First-principles data

We ran r2SCAN+rVV10 on an O vacancy near the interface of SiO$_{2}$ on the polar faces of 4H-SiC (5.6 Å into the amorphous SiO2 from interface 2, the C face, (000-1), of 4H-SiC against SiO2, total charge 0, reaction: Si-Si + a free H atom → Si• + H-Si, or a bridge of H) (remark: one path at one site in one model; not checked against measurements) and found that its E$_{init}$ relative to the isolated neutral site and a free H atom is -0.13 eV, its E$_{TS}$ relative to the isolated neutral site and a free H atom is -0.02 eV and its product-state energy relative to the neutral site and a H atom in vacuum is -1.20 eV.
When an O vacancy near the interface between amorphous SiO$_{2}$ and monolayer MoS$_{2}$, SiO$_{2}$ on top (4.5 Å into the amorphous SiO2 from interface 1, total charge 0, reaction: Si-Si + a free H atom → Si• + H-Si, or a bridge of H) is calculated with HISS (remark: one path at one site in one model; may include a change elsewhere in the stack; the start is hardly a minimum; not checked against measurements), the E$_{init}$ relative to the isolated neutral site and a free H atom is 0.13 eV.